First-principles data

[GGA-PBEsol] Co2P (Fm-3m), (110) surface, no spin: surface energy = 2.43 J/m2